Calculated properties

RuO2 [P4_2/mnm], rutile type, shear system (010)[001], other stress components held at zero by r2SCAN meta-GGA (remark: run without spin, though a magnetic state lies lower at the highest stress; past the peak, where the crystal may have given way; past the first instability in r2SCAN) -> d(Ru–O) of the most stretched bond at shear strain γ = 27.6% 2.099 Å
rearranged form of fluorinated β-Ga2O3(010), with terminal F and bridging F, recoil ejection of O from the surface, T = 0 K, cell area A = 1.37 nm², E_recoil = 9.664 eV, outward and ⊥ surface, O bound to 3 substrate Ga atoms, height −1.75 Å relative to the topmost atom, single trajectory by r2SCAN molecular dynamics -> out-of-plane kinetic energy of the oxygen atom at 5.08 fs 8.65 eV, out-of-plane kinetic energy of the oxygen atom at 10.68 fs 6.29 eV, out-of-plane kinetic energy of the oxygen atom at 16.34 fs 3.78 eV, out-of-plane kinetic energy of the oxygen atom at 25.75 fs 1.91 eV, out-of-plane kinetic energy of the oxygen atom at 38.05 fs 1.08 eV, out-of-plane kinetic energy of the oxygen atom at 53.85 fs 0.64 eV
α-cristobalite SiO2(101) with 4.9 single silanols per nm², C atom (in a molecule with no bond to the surface; bonded to 2 H, N and C; one of 4 alike) of intact adsorbed Zr(NEtMe)4, coverage 0.61 per nm² by r2SCAN on r2SCAN+rVV10 geometries (remark: at best metastable, as a reacted form is lower) -> ground-state QTAIM charge of C 0.41 e, net Bader charge of the core-ionized carbon atom, core-hole charge included -0.73 e, gain in QTAIM electron population of the adsorbate due to the core hole (exaggerates the charge transfer) 0.05, difference between the highest and lowest initial-state C 1s shifts of like atoms 0.52 eV
bare Ag(111) substrate, ordered monolayer of the sulfonic acid C4H10O3S (R-SO3H → RSO3* + ½ H2, R = butyl), molecular coverage 3.97 nm⁻², 2 per periodic cell by optB88-vdW on rev-vdW-DF2 geometries (remark: not checked against measurements) -> reaction energy per molecule relative to the uncoated surface and gas-phase molecules (negative = favorable) -1.38 eV
the reaction NiCp(NO)* → Ni(cyclo[CCHCHCHCH])(NO)* + H* on Al/Ni-terminated NiAl(110) precovered with 12.8 Al per nm², 0.94 nm² cell by optB88-vdW//rev-vdW-DF2 (remark: the same calculation in rev-vdW-DF2 missed its lab check on clean surfaces' barriers; the surface itself rearranges; the barrier may be too low, as DFT didn't follow the whole path; it binds differently on the clean surface) -> change in transition-state energy from the clean surface, with both energies relative to the gas -1.27 eV
5-atom Rh cluster on θ-TaN(0001) with a full layer of NH in the sites of the next N, lowest-lying isomer found, unreacted with the support by DFT (PBEsol) (remark: the same calculation in r2SCAN+rVV10 missed its lab check; rests on an intact structure that is metastable against reacting with the surface; an idealized termination) -> formation energy per atom with respect to bulk metal 2.65 eV, E_bind per atom, free-atom reference (positive = stable) 4.02 eV, energy required to break up into separate 3- and 2-atom clusters on the surface 0.67 eV
homogeneous gas reaction SiCl(CH3)3 + SiCl3 → Si(CH3)3 + SiCl4 (abstraction route) by ωB97X-D3(BJ) -> S(products) − S(reactants) at 298 K and 1 bar -13.7 J/(mol K), ΣZPE(products) − ΣZPE(reactants) -1.3 kJ/mol
amorphous La2Si2O7, reaction La-O + HCl → La-Cl + H-O of one molecule with one La-O bond, at one 2.46 Å bond picked as typical, with the attacked La bonded to 6 O, and the leaving O to 1 Si and 2 La at angles of 120° and 132° to the bond by r2SCAN+rVV10 (remark: this method missed its lab check on reaction energies; a learned potential made the glass; other bonds change too; the search is unsure in glasses with a metal; the molecule falls apart with no barrier) -> Gibbs free energy of reaction at 25 °C with each gas at 1 bar 0.45 eV, Gibbs free energy of reaction at 400 °C with each gas at 1 bar 1.04 eV, Gibbs free energy of reaction at 900 °C with each gas at 1 bar 1.80 eV
a-InGaZnO (In:Ga:Zn = 1:4:1), O atom (bonded to 1 In, 2 Ga and 1 Zn; 2.82 Å from the defect) at interstitial H (charge -1; as H on metal; nearest metals In at 1.9 Å, In at 2.1 Å, Ga at 2.8 Å, In at 3.0 Å and Ga at 3.0 Å) by LAK on r2SCAN geometries (remark: such values missed their lab check; a learned potential made the glass; usually not the lowest form at this charge; the sign means little, as η is near 1) -> ¹⁷O quadrupole coupling constant (C_Q) -3.07 MHz
the reactant complex of the gas-phase protolysis W(CH3O)Br4 + CH3OH → W(CH3O)2Br3 + HBr, doublet by ωB97X-D3(BJ) -> length of the W–Br bond that is cleaved in the reaction 2.50 Å, Mayer bond index of the W-Br bond that the reaction cleaves 0.92, length of the H–O bond that is cleaved in the reaction 0.97 Å, Mayer bond index of the H-O bond that the reaction cleaves 0.91, separation of the tungsten and oxygen atoms between which the reaction forms a bond 2.21 Å, bond order (Mayer) of the W–O bond formed on going from reactants to products 0.43
H-decorated V_O near the interface between HfO2 and GaN(0001), interface 1 between GaN (Ga face, (0001)) and amorphous HfO2, 0.8 Å into the HfO2 by TASK (remark: one site in one model; a metastable level in HSE06; the glass itself may hold the carrier; the passivant doesn't stay bonded at the defect; includes a wider rearrangement of the stack; the same calculation in HSE06 missed its lab check) -> thermodynamic charge-state transition energy (+2/+1) from the valence band top of GaN 0.08 eV
gaseous CoCp(C4H6), name: (butadiene)(cyclopentadienyl)cobalt by ωB97X-D3(BJ) -> vibrational zero-point energy 4.764 eV
palladium volume diffusion in crystalline fcc rhodium by RPBE (remark: the same calculation in r2SCAN missed its lab check) -> Em of the Pd–vacancy complex on Rh sites 1.72 eV
interstitial C near the interface of Al2O3 on 4H-SiC(0001), 0.7 Å into the amorphous Al2O3 from interface 1, the Si face, (0001), of 4H-SiC against Al2O3, bonded to 1 C + 3 Si at charge +2, bonded to 4 Si at charge -2 by HSE06 hybrid DFT (remark: one site in one model; a metastable level; includes a wider rearrangement of the stack; its depth differs with its charge; this method missed its lab check) -> Fermi level above the 4H-SiC VBM at which charge states +2 and +1 have equal formation energy 2.86 eV, depth of the +2/+1 charge transition level below the conduction band edge of 4H-SiC 0.28 eV, trap energy ET − EV for the +2/+1 transition, with respect to the a-Al2O3 valence band 4.44 eV, energy from the +2/+1 transition level up to the amorphous Al2O3 CBM 0.99 eV
amorphous GeO2 network, reaction Ge-O + HBr → Ge-Br + H-O of one molecule with one Ge-O bond, in the product structure for one 1.75 Å bond of the attacked GeO4 unit, selected for low transition-state energy, the leaving O bridging 2 Ge at an angle of 127° by r2SCAN+rVV10 (remark: a learned potential made the glass) -> Bader charge on the attacked Ge atom 2.25 e, Bader charge on the leaving O atom -1.26 e, Bader charge on the Br atom of the molecule -0.37 e, partial charge (Bader) on the transferred H 0.66 e
hexagonal La2O3, vacancy-Zr pair (V_{O}–Zr_{La}), charge 0, spin 1/2, on the O site with 4 La at a mean 2.39 Å, about Cs symmetry, nucleus: La with 7 O at 2.37 to 2.77 Å, 5.04 Å from the atom with the most spin by DD-PBE0 on HSE06 geometries (remark: hardly checked against measurements for such a metal; this charge is never the stable one; the orbital term is left out, and may be large; the isotropic part lacks core polarization) -> isotropic HFCC for lanthanum-139 -8.43 MHz, anisotropic HF constant b of ¹³⁹La (defined by A∥ = a + 2b) 1.97 MHz
baddeleyite-type HfO2, H-Ti pair (H_{i}–Ti_{Hf}), charge 0, C1 symmetry, local vibrational mode: the 2nd highest of 3, a bend or wag of H across its bond to O by r2SCAN meta-GGA -> fractional contribution of the defect's hydrogen atom to the kinetic energy of the mode 0.90, fractional contribution to the kinetic energy of the mode from one oxygen atom located 0.98 Å from the defect hydrogen 0.04
gaseous BCpMe2, name: (cyclopentadienyl)dimethylborane by binary-encounter-Bethe (BEB) theory on G0W0 levels//ωB97X-D3(BJ) (remark: this method missed its lab check) -> peak electron-impact total ionization cross section (TICS) 20.9 Å²
gas-phase reaction Mo((CH3)3CN)2(N(CH3)2)2 + SiH3OH → Mo((CH3)3CNH)((CH3)3CN)(N(CH3)2)2(OSiH3), second reactant: a molecular model of a lone silanol, in its smallest model; surface modeled: silica by PBE0-D3(BJ)//ωB97X-D3(BJ) (remark: not checked against measurements) -> ΔHr(T = 298 K) -47.1 kJ/mol
a single Ir adatom on monolayer 1T-HfS2 by transition-state theory on rev-vdW-DF2 (remark: the same calculation in r2SCAN+rVV10 missed its lab check on barriers; the prefactor is assumed, and may be tenfold off) -> adatom hop rate per path along the easy diffusion direction at 25 °C 82000 s⁻¹, adatom hop rate per path along the easy diffusion direction at 100 °C 4e+06 s⁻¹, adatom hop rate per path along the easy diffusion direction at 250 °C 3.5e+08 s⁻¹, adatom hop rate per path along the easy diffusion direction at 400 °C 4.6e+09 s⁻¹
Ta2C [P-3m1], O_{i} diffusion, transport along [001], the axis of lowest mobility by r2SCAN+rVV10 + harmonic transition-state theory on rescaled r2SCAN geometries and vibrations (remark: not checked against measurements; one saddle of the network is mostly a move of host atoms, with an assumed prefactor) -> log10 of the diffusion coefficient in m²/s at 100 °C -69.5, log10 of the diffusion coefficient in m²/s at 400 °C -40.9, log10 of the diffusion coefficient in m²/s at 800 °C -27.6, diffusion Ea (local Arrhenius slope, 400 °C) 4.75 eV, log10 of the diffusion pre-exponential factor D0 (m²/s) at 400 °C -5.3
ordered ZnSe0.25S0.75 [P-43m], H incorporated on the Se sublattice, alloy with an ordered atomic arrangement by HSE06 hybrid DFT (remark: the host's gap may be too narrow; this method missed its lab check) -> ε(+/−) − Ev 2.33 eV, Ec − ε(+/−) 0.71 eV
N_O near the a-Al2O3/a-InGaZn4O7 interface, 6.4 Å into the amorphous InGaZn4O7 from interface 1, at a site bonded to 1 Ga + 1 In + 2 Zn, Fermi level at the VBM of amorphous InGaZn4O7, against N2 molecules and O2 molecules by r2SCAN meta-GGA (remark: one site in one model; not checked against measurements) -> E_form(q = 0) 4.54 eV, E_form(q = -1) 4.80 eV
prereaction complex for the ligand exchange TaH3I2(g) + AlH3(g) → TaH4I(g) + AlH2I(g), calculated as a singlet by ωB97X-D3(BJ) -> entropy with respect to the infinitely separated reactants (298 K, 1 bar) -176.4 J/(mol K), length of the extra tantalum-aluminum bond connecting the two reaction partners 2.53 Å, Ta-Al MBO (additional reactant–reactant bond) 0.66, length of the extra tantalum-hydrogen bond connecting the two reaction partners 1.95 Å, Ta-H MBO (additional reactant–reactant bond) 0.40, length of the extra hydrogen-aluminum bond connecting the two reaction partners 1.69 Å
reaction Ru(hfac)2(CO)2* → Ru(hfac)(CO)2* + hfac* on Ru(0001) precovered with 15.7 Zn per nm², 1.59 nm² cell, hfac: hexafluoroacetylacetonate by r2SCAN+rVV10//rev-vdW-DF2 (remark: the same calculation in rev-vdW-DF2 missed its lab check on clean surfaces' barriers; the clean surface was searched harder than the layer; DFT didn't follow the whole path; it binds differently on the clean surface; the clean surface's value is doubtful) -> change in transition-state energy from the clean surface, with both energies relative to the gas 3.48 eV
bare Mo(110), band of the antisymmetric deformation of CH3 bonded to N (the higher in wavenumber of 2 such; 2 modes per cell) at the reacting site before the step NMe2* → NMe* + CH3* (earlier: NMe2 is adsorbed alone), 1.1 nm² cell by r2SCAN+rVV10 (remark: not checked against measurements) -> IR intensity per cell from the dynamic dipole normal to the surface 8.6 km/mol
gas-phase reaction TiPhCl3 → TiCl3 + Ph by a collision-limit estimate on ωB97M(2)//PBE0-D3(BJ) (remark: not checked against measurements) -> log10 of an upper bound on the high-pressure rate constant in s⁻¹ at 200 °C -10.3, log10 of an upper bound on the high-pressure rate constant in s⁻¹ at 400 °C -1.6
adsorbate-free W(110), band of the symmetric W-C stretch of C bonded to Mo, O and three W (mixed with the skeletal bend at C bonded to Mo, O and three W; the lower in wavenumber of 2 such; one mode per cell) at the reacting site after the step Mo(CO)6 → Mo(CO)5* + CO*, computational cell 1.1 nm² in area by rev-vdW-DF2 (remark: not checked against measurements; the product may have lower forms) -> IR intensity per cell from the dynamic dipole normal to the surface 9.2 km/mol
cubic diamond (C), Mg-vacancy complex (V_{C}–Mg_{C}), charge -1, spin 3/2, about C2h symmetry, nucleus: C with 3 C at 1.49 to 1.51 Å and 1 Mg at 2.09 Å, with the most spin, mean of 4 alike by HSE06 hybrid DFT (remark: the ground state is unsure) -> isotropic HFCC for ¹³C 48.0 MHz, axial component b of the carbon-13 hyperfine tensor (A∥ = a + 2b) 16.0 MHz, N↑ − N↓ in the atom's Voronoi cell 0.420 electrons, atomic s spin population ρs (PAW sphere) 0.028 electrons, p contribution to the site's PAW-sphere spin magnetisation 0.261 electrons
amorphous InGaO_x (In/Ga = 1/2), Ga atom (bonded to 4 O; 3.32 Å from the defect) at an O vacancy holding two H (charge +2; as one H on metal and a hydroxyl; the missing O was bonded to 3 Ga; nearest metals Ga at 1.8 Å, Ga at 2.3 Å, Ga at 2.7 Å, Ga at 3.0 Å and Ga at 3.0 Å) by HSE06 on r2SCAN geometries (remark: such values missed their lab check; a learned potential made the glass) -> ⁷¹Ga quadrupolar coupling constant C_Q -13.9 MHz
amorphous InZnO_x (In/Zn = 1/5), O atom (neighbours Zn at 1.98 Å (which has 4 O), Zn at 2.01 Å (4 O), Zn at 2.02 Å (4 O), Zn at 2.14 Å (4 O), Zn at 2.24 Å (4 O); 2.37 Å from the defect) at an O vacancy (charge +2; the missing O was bonded to 4 Zn; nearest metals Zn at 1.7 Å, Zn at 2.4 Å, Zn at 2.7 Å, Zn at 2.9 Å and In at 3.1 Å), 1 eV broadening, energies calibrated against the measured ZnO peak by r2SCAN with a full core hole (remark: not checked against measurements; a learned potential made the glass; includes a lasting rearrangement of the glass) -> cross section at the 1st of 2 maxima in the O K-edge NEXAFS spectrum 1.24 Mb, σ_peak (O K-edge, 2nd of 2 peaks) 0.47 Mb
clean Ge(111)-2×2 with adatoms, reaction P(SiH3)3(g) → P(SiH3)2* + SiH3* (dissociative adsorption; P(SiH3)2 goes to the Ge adatom and SiH3 to the Ge rest atom) at an adatom and the nearest rest atom (bare Ge and bare Ge), 1.66 nm² cell by r2SCAN+rVV10 -> length of the newly formed P-Ge bond in the product 2.34 Å, length of the newly formed Si-Ge bond in the product 2.38 Å